Computed values

CdZnO₂ [Cm], started as Cm (form 1) by DFT-LDA -> theoretical energy band gap 0.00 eV